r2SCAN meta-GGA run on ErPdP [Pnma, orthorhombic] finished: formation energy = -1.40 eV/atom
r2SCAN+U run on ZrV3O9 [Cc] finished: formation energy = -2.67 eV/atom
r2SCAN meta-GGA run on Cd31MoSe32 [Pm-3m] finished: formation energy = -0.65 eV/atom
r2SCAN+D4 run on Cu2Zn [P-3m1, trigonal] finished: formation energy = -0.04 eV/atom
r2SCAN meta-GGA run on La32SiN31 [Pm-3m] finished: formation energy = -1.46 eV/atom
r2SCAN meta-GGA run on Co16Ru47Hg [Cm, monoclinic] finished: formation energy = 0.16 eV/atom
r2SCAN meta-GGA run on Pd5HgAs [P4/mmm, tetragonal] finished: formation energy = -0.34 eV/atom
r2SCAN+rVV10 run on Sc2Ge2O7 [P2_1/c, monoclinic] finished: formation energy = -2.74 eV/atom